According to r²SCAN, FePt2 [I4/mmm] has a ρ of 17.18 g/cm^3, a decomposition energy (negative if stable) of 5 meV/atom, a cohesive energy of the solid of 5.65 eV per atom and a density of states at the Fermi energy of 0.57 per eV per atom.
According to r²SCAN+U, SrV11As8O35 [P4] has a ρ of 3.97 g/cm^3 and a decomposition energy (negative if stable) of 41 meV/atom.
At the r²SCAN+U level, FeCrO(PO4) [C2/c] shows a maximum local magnetic moment of 3.50 Bohr magnetons, a μ_0M_s of 0.00 T and a magnetic energy difference ΔE = E_other − EFM (lowest-energy other order) of -16 meV per magnetic atom.
According to r²SCAN+U, K2MnAs2O7 [P-421m] has a maximum local magnetic moment of 4.09 Bohr magnetons, a μ_0M_s of 0.00 T and a magnetic energy difference ΔE = E_other − EFM (lowest-energy other order) of -3 meV per magnetic atom.